According to r2SCAN, TaRu$_{3}$C (tantalum ruthenium carbide) (Pm$\bar{3}$m) has a magnetic moment per atom of 0.00 μB/atom.

According to r2SCAN, Ti$_{2}$ClF$_{7}$ (C2/c) has a rigidity modulus of 12 GPa and a Young modulus of 31 GPa.

At the PBEsol level, the C49 titanium disilicide(150) surface (Cmcm) shows a surface energy γ of 1.97 J/m².

When V2O5 (Pmmn) is measured, the formation enthalpy is -370.6 kcal/mol (298.15 K). At the r²SCAN+U level, divanadium pentoxide (V$_{2}$O$_{5}$) (P4$_{1}$) shows an enthalpy of formation of -2.27 eV atom⁻¹.

At the r²SCAN+rVV10 level, the Rh-Bi compound Rh$_{5}$Bi$_{8}$ (P2/m) shows an enthalpy of formation of -0.19 eV atom⁻¹.

At the r²SCAN+rVV10 level, RbIn3As2Te2 (I-4m2) shows an enthalpy of formation of -0.60 eV atom⁻¹.

At the r2SCAN level, Cs3KLi2(PO4)2 (P-4) shows a magnetic moment per atom of 0.00 μB/atom.

According to r2SCAN, the La-Ni compound La$_{3}$Ni (Pnma) (remark: the magnetic order is undecided) has a magnetic moment per atom of 0.09 μB/atom.

At the r2SCAN level, the (10$\bar{1}$0) surface plane of Ba-Ag compound BaAg$_{35}$ (P$\bar{6}$m2) shows a surface energy γ of 0.70 J/m².

According to r²SCAN+U, Cu$_{3}$Nb$_{2}$O$_{8}$ (copper niobium oxide) (P$\bar{1}$) has a bulk modulus B of 121 GPa.

According to HSE06, Bi$_{32}$Cu$_{24}$ThEuLa$_{22}$ (I$\bar{4}$) has a calculated bandgap of 0.59 eV.

According to r2SCAN, In$_{3}$Al$_{5}$O$_{12}$ (indium aluminum oxide) (Ia$\bar{3}$d) has a rigidity modulus of 95 GPa and a Young modulus of 243 GPa.